First-principles data

At the HSE06@PBE level, W2Se3S (space group Cm, #8) shows a calculated electronic band gap of 1.31 eV.